Calculated properties

CdZn6S7 (space group R3m), Zn-site Hg (HgZn) (site 2 of 6), site fraction 1/18 | r2SCAN+D4 | computed largest Eg near the Fermi energy 2.013 eV | computed ε(lowest unoccupied) − ε(highest occupied) 2.013 eV
BaRuO4F (space group C2/m), neutral F vacancy, 28-atom cell | HISS (remark: doubtful: the cells may be in different spin or electronic states, so their differences needn't come from the stated change) | computed largest Eg near the Fermi energy 0.912 eV | computed ε(lowest unoccupied) − ε(highest occupied) 0.000 eV | maximum local spin moment 0.803 Bohr magnetons
In6Ga2PtO8 (space group Fm-3m) | HLE17 | computed largest Eg near the Fermi energy 1.159 eV | computed ε(lowest unoccupied) − ε(highest occupied) 1.159 eV
alpha-CuInSe2, In-site Gd (GdIn), site fraction 1/8 | HSE06 | computed largest Eg near the Fermi energy 0.922 eV | computed ε(lowest unoccupied) − ε(highest occupied) 0.922 eV | net spin magnetic moment per cell 7 Bohr magnetons | maximum local spin moment 6.895 Bohr magnetons; vs observed: undoped CuInSe2 (I-42d): band gap = 1.04 eV (298 K)
TaCl3Br (space group Immm) | PBE0 | computed largest Eg near the Fermi energy 2.877 eV | computed ε(lowest unoccupied) − ε(highest occupied) 2.877 eV
SnSi5 (space group P1), Ga substituting for Si (site 8 of 10), 1 in 30 | r2SCAN | computed largest Eg near the Fermi energy 0.345 eV | computed ε(lowest unoccupied) − ε(highest occupied) 0.000 eV
ordered In0.125Ga0.875As (space group Pm) | HSE06 | computed largest Eg near the Fermi energy 1.085 eV | computed ε(lowest unoccupied) − ε(highest occupied) 1.085 eV
SrMnTeO6 (space group P312) | HSE06 | computed largest Eg near the Fermi energy 3.965 eV | computed ε(lowest unoccupied) − ε(highest occupied) 3.965 eV | maximum local spin moment 2.765 Bohr magnetons